Calculated properties

[a mean-field microkinetic model on rev-vdW-DF2 (worse than guessing on published processes)] thermal atomic layer deposition of Ni on Ni(111) using Ni(iPr-dad)2 followed by O3, doses: 10 Pa for 2 s then 100 Pa for 10 s, with 5 s purges, iPr-dad: 1,4-diisopropyl-1,4-diazabutadiene (remark: this model missed its lab check; the growth of metal is probably false, as such processes give oxides; may miss an oxide, with no Hubbard U; the model has no sink for the precursor's carbon, so any that stays limits growth; saturation is unsure, as dense layers rebuild the surface; self-limited growth): net Ni growth per cycle (300 °C) = 1.2 atoms/nm², net Ni growth per cycle (400 °C) = 1.7 atoms/nm²